First-principles data

compound & symmetry & system & method & remark & result \\
\hline
HfZrN2O & I4mm & - & DFT-r2SCAN & - & cell parameter a 3.996 Å; unit-cell parameter c 10.95 Å; D$_{calc}$ 5.961 g/cm³; average nearest-neighbor distance 2.023 Å; minimum first-shell distance around Hf 1.937 Å; maximum distance from Hf to its first-shell neighbors 2.138 Å \\
Sc$_2$AlGa & P4/mmm, tetragonal & in the unit cell of Sc$_2$ZnGa & SG4 & - & density of states within about 0.2 eV of the Fermi energy 0.407 states/eV per atom; ⟨v$_F$⟩ 3.926 10⁵ m/s \\
Co$_7$Al & Fm$\bar{3}$m, cubic & uniaxially strained by +1.5% along [001] & PET-OMat-S (machine-learned potential) & without LO-TO splitting & ω$_{max}$(Γ) 363 cm⁻¹ \\
H$_2$InCl$_5$ & P1, triclinic & - & rVV10 & - & mean atomic volume 23.4 Å³/atom \\
Ga$_5$PAs$_4$ & I$\bar{4}$m2, tetragonal & under biaxial strain of -1.6% in the (001) plane & GFN1-xTB (tight binding) & - & mean atomic volume 23.3 Å³/atom \\
Al$_2$TaC$_3$ & P$\bar{3}$m1, trigonal & under biaxial strain of -1% in the (10$\bar{1}$0) plane & DFT-PBEsol & - & calculated band gap 0.00 eV \\
Ni$_3$Co$_4$Ge$_2$ & P$\bar{3}$m1, trigonal & - & PBEsol+SOC & - & density of states within about 0.2 eV of the Fermi energy 1.149 states/eV per atom; largest single-site spin moment (m$_{max}$) 1.219 μB; magnitude of the largest atomic orbital magnetic moment 0.068 μB \\
BaSrAgGe & R3m, rhombohedral & - & DFT-r2SCAN & doubtful & phonon-limited in-plane resistivity ρ$_{ab}$ at 300 K 61.70 uOhm cm; phonon contribution to the c-axis resistivity at 300 K 482.4 uOhm cm; electron-phonon coupling strength λ 0.357; electronic MFP λ$_e$ (T = 300 K) 4.646 nm \\
B2AsN & P-4m2 & at 2 GPa & DFT-HSE06 & - & calculated minimum vertical band gap 0.912 eV \\
In5AlSb3As3 & P3m1 & - & PET-OMat-S (machine-learned potential) & - & bulk modulus B 42 GPa \\
MgBeSnPbP$_2$As$_2$ & P1, triclinic & - & HISS+SOC & - & harmonic mean of the directional hole effective masses 0.194 m₀; ΔH$_{mix}$ relative to MgBeSn$_2$P$_2$As$_2$ (P1) and MgBePb$_2$P$_2$As$_2$ (P1) -4.537 meV/atom \\
NbV$_3$Pd$_8$ & C2/m, monoclinic & in the unit cell of Ta$_3$NbPd$_8$ & DFT-r2SCAN & doubtful; without LO-TO splitting & ω$_{max}$(Γ) 196 cm⁻¹ \\
KRbLaYTe4 & P2/m & - & DFT-PBEsol & - & total (electronic + ionic) dielectric constant 13.4 \\
Y2ZnAl & Amm2 & - & DFT-HSE06 & - & mean atomic volume 24.4 Å³/atom \\
AlGa3P4 & P3m1 & +1.8% shear strain between [0001] and [1-100] & DFT-PBEsol & - & elastic strain energy 0.822 meV/atom; shear stress τ 0.724 GPa \\
Sr3Ag2Mg2P4 & P-3m1 & - & rMS-RPBEl & - & harmonic mean of the directional hole effective masses 0.156 m₀ \\